Crystal	System	Functional	Remark	Initial-state term of ΔE_B(Ti 2p3/2) relative to Ti attached to 4 F in TiF₄ gas [eV]
amorphous HfO2 with 6.7 OH per nm²	Ti atom (bonded to 4 F, and to 2 O of the surface) of intact adsorbed TiF4, coverage 0.84 per nm²	r2SCAN ΔSCF on r2SCAN+rVV10 geometries	not checked against measurements; one small patch, and a learned potential made the glass; partly dissociated, with a bond stretched by over 18%; a bond of the surface opens; less sure for a transition metal in a compound	-1.10